DFT-LDA predicts that CaSnAs2 (space group I-42d) has a formation energy from the elements of -0.48 eV/atom.
r2SCAN meta-GGA gives Au10InSn (space group C2/m) an average distance from the Au site to its 12 nearest neighbors of 2.957 angstrom.
HSE06 hybrid DFT gives Hf6C2O (space group P-31m) a cell volume per atom of 15.9 Å3/atom.
HSE12 predicts that SrBi2HfO6 (space group R3) has a calculated bandgap energy of 4.66 eV.
SevenNet-l3i5 (machine-learned potential) gives Y2Si2S7 (space group C2/m) a lowest ω_opt(Γ) (< 0 if imaginary) of -129.0 cm^-1.
Stillinger-Weber (force field) predicts that ordered ZnSe0.75Te0.25 (space group P3m1) has a cell volume per atom of 24.3 Å3/atom.
r2SCAN meta-GGA predicts that CoNiAg4 (space group P4/mmm) has a calculated bandgap energy of 0.00 eV.
optPBE-vdW gives TiNbNi (space group Fmmm) an electronic density of states near the Fermi level (within about 0.2 eV) of 1.045 states/eV per atom.
HSE06 hybrid DFT predicts that ordered Hg0.25Zn0.75Se (space group R3m) has a cell volume per atom of 24.7 Å3/atom.
r2SCAN meta-GGA predicts that Hf3CO2 (space group Immm) (+2% biaxial strain parallel to (001)) has an electronic density of states near the Fermi level (within about 0.2 eV) of 0.312 states/eV per atom, a strain energy of 10.14 meV/atom and a half-trace of the in-plane stress tensor (compression negative) of 6.276 GPa.
PET-OMat-S (machine-learned potential) predicts that Sr2Ge (space group Fm-3m) has a formation energy from the elements of -0.53 eV/atom.
vdW-DF-cx gives ordered AgBr0.75I0.25 (space group Pm-3m) a cell volume per atom of 24.7 Å3/atom.
HSE06 hybrid DFT gives ordered ZnYCuAs1.5P0.5 (space group Cm) ((001)-plane biaxial strain: +2%, cell clamped out of plane) a calculated bandgap energy of 0.53 eV.
r2SCAN meta-GGA predicts that Cu2Te2S (space group C2/m) has a lowest ω_opt(Γ) (< 0 if imaginary) of 44.19 cm^-1.
DFT-LDA gives Heusler Ni2TiAl a cell volume per atom of 12.0 Å3/atom.
HSE06 hybrid DFT predicts that Nb2TaIr (space group P4_2/mmc) has a cell volume per atom of 16.9 Å3/atom.
DFT (PBEsol) predicts that Cu5Sn (space group C2/m) (at the lattice parameters of Pt5Sn) has an electronic density of states near the Fermi level (within about 0.2 eV) of 0.320 states/eV per atom.
DSH predicts that Li6PO5F (space group F-43m) has a calculated bandgap energy of 10.13 eV.
EAM (force field) gives Ta2CuAl5 (space group P4/mmm) a lowest ω_opt(Γ) (< 0 if imaginary) of 62.00 cm^-1.
PET-OMat-S (machine-learned potential) predicts that BaFe2Sb2 (space group I4/mmm) (remark: not the ground state) has a G_H of 24.76 GPa, a VRH-averaged elastic modulus E of 64.85 GPa, an elastic stiffness coefficient c11 of 109.9 GPa, an elastic stiffness coefficient c12 of 31.58 GPa, an elastic stiffness coefficient c13 of 49.12 GPa and an elastic stiffness coefficient c33 of 55.61 GPa.
LC-ωPBE gives CsAlTe2 (space group C2/c) a cell volume per atom of 41.4 Å3/atom.
HSEsol predicts that CaZnGe (space group Cmcm) has a cell volume per atom of 21.3 Å3/atom.
DFT (PBEsol) predicts that CuIn4P4Se (space group R3m) has a cell volume per atom of 24.2 Å3/atom.
HSE06 hybrid DFT predicts that BeZnCd2SeTe3 (space group Amm2) has a calculated bandgap energy of 1.63 eV.
DFT (PBEsol) predicts that La2ZnIn3 (space group Cm) has an electronic density of states near the Fermi level (within about 0.2 eV) of 0.770 states/eV per atom, a G_H of 37.71 GPa, a VRH-averaged elastic modulus E of 93.42 GPa, a polarization-averaged intraband plasma energy of 2.630 eV, a directionally averaged resistivity–mean free path product of 19.87 10⁻¹⁶ Ω m² and a Poisson's ratio (Voigt–Reuss–Hill average) of 0.239.
r2SCAN meta-GGA gives CsAuCl6 (space group R-3) a cell volume per atom of 29.3 Å3/atom.
r2SCAN meta-GGA gives LaAgCdSb2 (space group P3m1) (shear strain of +4.5% between the [11-20] and [1-100] directions) (remark: without LO-TO splitting) a highest Γ-point phonon frequency of 143 cm^-1.
DFT (PBEsol) gives NaLiSO4 (space group I-4) (at the lattice parameters of NaLiSeO4) a calculated E_g (direct) of 5.319 eV.
DFT (PBEsol) predicts that ordered Sc0.6In0.2Al0.2N (space group I4mm) has a cell volume per atom of 11.0 Å3/atom.
DFT (PBEsol) gives TiAl (space group Fd-3m) an electronic density of states near the Fermi level (within about 0.2 eV) of 1.080 states/eV per atom, a ⟨v_F⟩ of 2.936 10⁵ m/s, a spin polarisation of the electronic states near the Fermi level of -19.28 % and a maximum local spin moment of 0.883 Bohr magnetons.
GFN1-xTB (tight binding) predicts that rock-salt InP (space group Fm-3m) (-1.5% uniaxial strain along [111]) has a lowest ω_opt(Γ) (< 0 if imaginary) of 237.0 cm^-1.
r2SCAN+D3(BJ) gives SnVS3Se (space group P3m1) a ρ of 4.635 g/cm^3, a mean NN distance of 2.519 angstrom, a length of lattice vector a of 3.457 angstrom, a cell parameter along the c axis of 11.93 angstrom and an average distance from the Sn site to its 6 nearest neighbors of 2.618 angstrom.